Simulation summary

Task: estimate the r2SCAN on r2SCAN+rVV10 geometries result for a free-standing (001) film of 8 cation layers cut from polar orthorhombic (Pca21) Hf0.5Zr0.5O2 (polar axis c, Hf and Zr in alternate planes, 1×2 cell, with 1 × (O²⁻ added on the positive face and O²⁻ taken off on the negative face) per 53 Å² cell) (remark: not checked against measurements; rough, as the bare film leaves this phase).
Answer: energy change from the bare film (per pair of charges put on the faces, negative if favorable) 1.931 eV